## As2Te2S in C2/m
PET-OMat-S+D3(BJ) (machine-learned potential) results
volume: 25 Å³/atom

## tetragonal GaNiRuV in I-4m2, no. 119, (100) face, 3.8-Å-thick slab
MACE-MPA-0 (machine-learned potential) results
surface energy: 1.9 J/m2

## YSc2S3 in P-3m1
PBEsol results
volume: 18 Å³/atom

## monoclinic Ge<sub>3</sub>Ti<sub>4</sub>W in C2/c, no. 15, neutral germanium monovacancy (next to 2 Ge and 8 Ti), 32-atom supercell, referenced to the pure elements
HSE06 results
remark: doubtful: it includes the strain energy of another functional's geometry
formation energy: 3.3 eV

## monoclinic C<sub>3</sub>Hf<sub>2</sub>Mo<sub>2</sub> in C2/m, no. 12, (001) face, 10.4-Å-thick slab
r2SCAN results
mean distance to the nearest neighbour: 2.095 Å
distance between the film's outermost nuclei: 8.674 Å
shortest distance between two atoms: 1.936 Å

## La4SiAs2Se in P2/m
HSE06 results
formation energy: -1.7 eV/atom

## rhombohedral O<sub>6</sub>ScTi<sub>2</sub>V in R3, no. 146
OFR2 results
density of states within about 0.4 eV of the Fermi level: 0.390 states/eV per atom
spin polarisation near the Fermi level: -41.35 %
largest spin moment on one atom: 2.152 μB

## Cs4In2S5 in P-1
RS-DDH results
calculated widest gap near the Fermi level: 4.147 eV
calculated gap between filled and empty levels: 4.147 eV

## tetragonal AsBiLaNi<sub>2</sub> in P4/nmm, no. 129, (100) face, 6.6-Å-thick slab
LDA results
calculated band gap: 0.0 eV

## tetragonal AgAlHg<sub>2</sub>S<sub>4</sub> in I-42m, no. 121, zinc substituting for silver, 1/5 substitution
r2SCAN results
lattice constant a: 5.782 Å
lattice constant c: 11.27 Å
mean distance from the doped site to its 4 nearest neighbours: 2.387 Å
change in volume per atom: 0.043 %

## rhombohedral Cr<sub>3</sub>N<sub>2</sub> in R-3c, no. 167, neutral chromium monovacancy, 40 atoms/cell
r2SCAN results
remark: doubtful: the run may have ended in a false, metastable or unconverged electronic or spin state
spin polarisation near the Fermi level: 44.60 %
net spin moment of the cell: 19.95 μB

## orthorhombic Au<sub>4</sub>K<sub>4</sub>SSe<sub>7</sub> in Imm2, no. 44
PBEsol results
hole mass (harmonic mean over directions): 1.637 m_e
energy of mixing from KAuSe2 and KAuS2 in the P4/mbm structure: 1.901 meV/atom

## monoclinic LiO<sub>7</sub>P<sub>2</sub>Ti in P2<sub>1</sub>, no. 4, arsenic substituting for phosphorus (site 2 of 2), 1/8 substitution
B3LYP results
calculated gap between filled and empty levels: 2.181 eV
net spin moment of the cell: 2 μB
largest spin moment on one atom: 0.765 μB

## trigonal AsGa<sub>2</sub>In<sub>4</sub>Sb<sub>5</sub> in P3m1, no. 156, neutral indium monovacancy (site 3 of 4), 36-atom supercell, referenced to the pure elements
PET-OMat-S (machine-learned potential) results
formation energy: 1.8 eV

## Fe<sub>2</sub>PdTi<sub>3</sub>, (110)-oriented film, approximately 8 Å thick, indexed in the ordered unit cell, with Co on the outermost Fe sites
r2SCAN results
density of states within about 0.2 eV of the Fermi level: 0.688 states/eV per atom

## tetragonal S<sub>2</sub>Si, zinc substituting for silicon, 1/8 substitution
r2SCAN results
substitution energy: 3.0 eV

## orthorhombic I<sub>5</sub>K<sub>3</sub>Na<sub>2</sub> in Immm, no. 71, tellurium substituting for iodine (next to 4 K and 2 Na), 1/15 substitution
HISS results
calculated widest gap near the Fermi level: 2.458 eV
calculated gap between filled and empty levels: 1.707 eV
net spin moment of the cell: 1 μB
largest spin moment on one atom: 0.656 μB

## SnGe13 in Imm2
HSE06 results
density of states within about 0.4 eV of the Fermi level: 0.012 states/eV per atom

## tetragonal OPdTi<sub>2</sub>Zr in I4/mcm, no. 140, chlorine substituting for oxygen, 1/6 substitution
HISS results
density of states within about 0.4 eV of the Fermi level: 0.576 states/eV per atom

## orthorhombic Ag<sub>3</sub>Cu<sub>3</sub>Sc<sub>4</sub> in Amm2, no. 38
PBEsol results
longitudinal speed of sound in a polycrystal: 4.673 km/s
transverse speed of sound in a polycrystal: 2.247 km/s
elastic Debye temperature: 292.3 K

## tetragonal Ir<sub>5</sub>Sc<sub>4</sub>Ti in P4/mmm, no. 123, (101) face, 12.2-Å-thick slab
SevenNet-l3i5 (machine-learned potential) results
surface energy: 1.9 J/m2

## trigonal Ba<sub>3</sub>Nb<sub>2</sub>O<sub>9</sub>Y in P-3m1, no. 164, neutral barium monovacancy (site 1 of 2), 30-atom supercell, referenced to the pure elements
PET-OMAD-S (machine-learned potential) results
formation energy: 3.5 eV

## tetragonal Nb<sub>5</sub>Te<sub>4</sub> in I4/m, no. 87, manganese substituting for niobium (7-fold site), 1/15 substitution
vdW-DF2 results
density of states within about 0.4 eV of the Fermi level: 0.564 states/eV per atom
spin polarisation near the Fermi level: -0.92 %
net spin moment of the cell: 3.518 μB
largest spin moment on one atom: 3.626 μB

## monoclinic Ni<sub>3</sub>Ru<sub>5</sub> in C2/m, no. 12
r2SCAN results
formation energy: 0.2 eV/atom